First-principles data

Task: estimate the r²SCAN result for BaCu₃O₄ (space group No. 65).
Answer: ΔE_f -1.31 eV/atom

Task: estimate the r²SCAN+rVV10 result for Gd₂CdSe₄ (space group No. 227).
Answer: ΔE_f -1.72 eV/atom